DFT results

| formula | case | method | remark | Gibbs energy change under standard-state conditions at 25 °C [kJ/mol] |
|---|---|---|---|---|
| aqueous conversion of [Mn(CH2N5)(H2O)5]⁺ (octahedral, sextet, ligand bound by 1 ring N) to [Mn(CH2N5)(H2O)4]⁺ (trigonal bipyramidal, sextet, ligand bound by 1 ring N) | balanced by liquid water; ligand, in any protonation state: 5-aminotetrazolate | PBE0-D3(BJ)/SMD//B3LYP-D4 with no outer waters | not checked against measurements | 12.3 |
| aqueous conversion of [Cd(C2H2N3)(H2O)5]⁺ (octahedral, singlet, ligand bound by 1 ring N) to [Cd(C2H3N3)(OH)(H2O)3]⁺ (trigonal bipyramidal, singlet, ligand bound by 1 ring N, protonated at ring N) | balanced by liquid water; ligand, in any protonation state: 1,2,4-triazole | ωB97M-V/SMD//B3LYP-D4 with no outer waters | not checked against measurements | 15.2 |
| the aqueous conversion of [Ti(H2PO2)(OH)3(H2O)2] (distorted octahedral, singlet, ligand bound by 1 O) to [Ti(H2PO2)(OH)3] (tetrahedral, singlet, ligand bound by 1 O) | balanced by liquid water; ligand, in any protonation state: hypophosphite | r2SCAN-D4/SMD//B3LYP-D4 with no outer waters | not checked against measurements | 19.6 |
| the aqueous conversion of [NbO(HPO4)(OH)2(H2O)]⁻ (distorted octahedral, singlet, ligand bound by 2 phosphoryl O, protonated at phosphoryl O) to [NbO(HPO4)(OH)2]⁻ (square pyramidal, singlet, ligand bound by 2 phosphoryl O, protonated at phosphoryl O) | balanced by liquid water; ligand, in any protonation state: phosphate | ωB97M-V/SMD//B3LYP-D4 with no outer waters | not checked against measurements | 4.5 |
| the aqueous conversion of [MoO2(O2)(H2O)2] (roughly trigonal prismatic, singlet, ligand bound by 2 O) to [MoO(O2)(OH)2(H2O)2] (pentagonal bipyramidal, singlet, ligand bound by 2 O) | balanced by liquid water; ligand, in any protonation state: peroxide | PBE0-D3(BJ)/SMD//B3LYP-D4 with no outer waters | not checked against measurements | 19.8 |
| aqueous conversion of [Ti(C2O4)(OH)3(H2O)]⁻ (distorted octahedral, singlet, ligand bound by 2 carboxyl O) to [Ti(C2O4)(OH)3]⁻ (trigonal bipyramidal, singlet, ligand bound by 2 carboxyl O) | balanced by liquid water; ligand, in any protonation state: oxalate | LC-ωPBE-D3(BJ)/SMD//B3LYP-D4 with no outer waters | not checked against measurements | 0.8 |
| aqueous conversion of [YF(H2O)7]²⁺ (dodecahedral, singlet) to [YF(H2O)6]²⁺ (pentagonal bipyramidal, singlet) | any H2O consumed or released counted as liquid water | r2SCAN-D4/SMD//B3LYP-D4 with no outer waters | not checked against measurements | 16.9 |
| aqueous conversion of [Cu(C2H7NO)2(H2O)2]²⁺ (octahedral, doublet, ligand bound by 2 alcohol OH and 2 amine N, protonated at coordinated alcohol O ×2) to [Cu(C2H7NO)2(H2O)]²⁺ (square pyramidal, doublet, ligand bound by 2 alcohol OH and 2 amine N, protonated at coordinated alcohol O ×2) | balanced by liquid water; ligand, in any protonation state: ethanolamine | PBE0-D3(BJ)/SMD//B3LYP-D4 with no outer waters | not checked against measurements | -1.0 |
| aqueous conversion of [Cd(C2H7NO)(H2O)4]²⁺ (octahedral, singlet, ligand bound by 1 alcohol OH and 1 amine N, protonated at coordinated alcohol O) to [Cd(C2H7NO)(H2O)5]²⁺ (octahedral, singlet, ligand bound by 1 amine N, protonated at alcohol O) | balanced by liquid water; ligand, in any protonation state: ethanolamine | LC-ωPBE-D3(BJ)/SMD//B3LYP-D4 with no outer waters | not checked against measurements | 21.5 |
| aqueous conversion of [Ti(C4H5NO4)(OH)2(H2O)] (octahedral, singlet, ligand bound by 1 amine N and 2 carboxyl O) to [TiO(C4H5NO4)(H2O)3] (pentagonal bipyramidal, singlet, ligand bound by 1 amine N and 2 carboxyl O) | balanced by liquid water; ligand, in any protonation state: iminodiacetate | ωB97M-V/SMD//B3LYP-D4 with 12 explicit outer waters and a learned potential's vibrations | not checked against measurements; unsure by about 10 kJ/mol | 7.0 |
| the aqueous conversion of [Ni(C4H3O6)(H2O)3]⁻ (octahedral, triplet, ligand bound by 1 alcohol O and 2 carboxyl O, protonated at alcohol O) to [Ni(C4H3O6)(H2O)3]⁻ (octahedral, triplet, ligand bound by 1 alcohol O, 1 alcohol OH and 1 carboxyl O, protonated at coordinated alcohol O) | ligand, in any protonation state: L-tartrate | ωB97M-V/SMD//B3LYP-D4 with no outer waters | not checked against measurements | 4.4 |
| aqueous conversion of [Ga(C6H4O2)(OH)(H2O)3] (octahedral, singlet, ligand bound by 2 phenolic O) to [Ga(C6H4O2)(OH)(H2O)2] (trigonal bipyramidal, singlet, ligand bound by 2 phenolic O) | balanced by liquid water; ligand, in any protonation state: catecholate | PBE0-D3(BJ)/SMD//B3LYP-D4 with no outer waters | not checked against measurements | -3.4 |
| the aqueous conversion of [Zn(C7H5O2)(H2O)5]⁺ (octahedral, singlet, ligand bound by 1 carboxyl O) to [Zn(C7H5O2)(H2O)4]⁺ (octahedral, singlet, ligand bound by 2 carboxyl O) | balanced by liquid water; ligand, in any protonation state: benzoate | ωB97M-V/SMD//B3LYP-D4 with 12 explicit outer waters and a learned potential's vibrations | not checked against measurements; unsure by about 10 kJ/mol | 0.0 |
| aqueous conversion of [InF2(H2O)4]⁺ (octahedral, singlet) to [InF2(H2O)5]⁺ (pentagonal bipyramidal, singlet) | any H2O consumed or released counted as liquid water | r2SCAN-D4/SMD//B3LYP-D4 with no outer waters | not checked against measurements; a structure keeps a stray imaginary mode | 13.5 |
| aqueous conversion of [MoO(OH)2(H2O)3]⁺ (distorted octahedral, doublet) to [MoO(OH)2(H2O)2]⁺ (square pyramidal, doublet) | any H2O consumed or released counted as liquid water | PBE0-D3(BJ)/SMD//B3LYP-D4 with no outer waters | not checked against measurements | 6.5 |
| aqueous conversion of [Mn(HO2)(OH)(H2O)4] (octahedral, sextet, ligand bound by 1 O, protonated at O) to [Mn(H2O2)(OH)2(H2O)3] (octahedral, sextet, ligand bound by 1 OH, protonated at O and coordinated O) | balanced by liquid water; ligand, in any protonation state: peroxide | ωB97M-V/SMD//B3LYP-D4 with 12 explicit outer waters and a learned potential's vibrations | not checked against measurements; unsure by about 10 kJ/mol | 23.0 |